We ran HSE06//r²SCAN+rVV10 on the removal of one surface atom as SiF2(g) on Si(111), with one H on each top Si atom, after replacing 2.6 H per nm² by F (1.15 nm² cell) (remark: not checked against measurements; an upper bound) and found that its minimum removal energy over the sites sampled, any ligands coming from the surface is 5.80 eV.
We ran transition-state theory on optB88-vdW//r²SCAN+rVV10 on the reaction butanal → C4H8O* (in which its C bonds to the surface's O) on hydroxylated monoclinic ZrO<sub>2</sub> (-111) surface with a bridging OH density of 4.5 nm⁻² (surface cell area 1.33 nm², p = 10 Pa) (remark: r2SCAN+rVV10 missed its lab check on sticking probabilities; a higher saddle may lie on the way; includes a rearrangement of the surface; no saddle was found) and found that its log10 of the site-normalized forward reaction rate in s⁻¹ at 250 °C, treating the reaction as irreversible is 4.4.